DFT results

| compound | symmetry | theory | result |
|---|---|---|---|
| MgGa2GeN4 | I-42m | HSE06 | calculated least direct gap 3.43 eV |
| Cu2In2TeS3 | C2 | HSE06 | calculated least direct gap 1.16 eV; calculated band gap with spin-orbit coupling 1.10 eV; density 5.11 g/cm³; energy above competing phases 29 meV/atom |
| Ba3Si6O6(CN2)3N4 | P1 | PBE0 | calculated least direct gap 6.55 eV; density 3.35 g/cm³ |
| MgCdGeO4 | P4122 | HSE06 | calculated least direct gap 3.84 eV; calculated band gap with spin-orbit coupling 3.69 eV; density 5.70 g/cm³; energy above competing phases 25 meV/atom |
| BaPt(CN)4 | P4/mcc | HSE06 | calculated least direct gap 3.54 eV; calculated band gap with spin-orbit coupling 3.32 eV |
| rhombohedral BiAlO3 | - | HSE06 | calculated least direct gap 4.11 eV |
| Cu2ZnSiTe3S | Cm | HSE06 | calculated least direct gap 1.31 eV; calculated band gap with spin-orbit coupling 1.10 eV; density 5.38 g/cm³; energy above competing phases 34 meV/atom |
| barium diselenide | C2/c | HSE06 | calculated least direct gap 1.67 eV |